Compound, Symmetry, Method, Result
Er5Pt2Bi, "I4/mcm, tetragonal", r2SCAN, width of the hyperbolic region 0.00 eV; average interband dielectric loss factor ε″ over the 800–2500 nm band 34
NaAgSn2Cl6, "R3, rhombohedral", r²SCAN+rVV10 shifted to the HSE06 gap, "refractive index at 589 nm (E ⊥ c) 2.05; n (E ∥ c, λ = 589 nm) 2.00"
Sr2ZnIrO6, I4/m, r2SCAN, AFM ordering temperature (TN) 68 K; T_MFA 107 K; Curie–Weiss temperature -220 K; magnon bandwidth W 31 meV; maximum spin wave speed c_max 19 km s⁻¹; velocity of the slowest spin waves 7.5 km s⁻¹
CaMgGe2O6, "C2/c, monoclinic", HSE06, computed minimum direct energy gap 5.30 eV; computed band gap with SOC 5.17 eV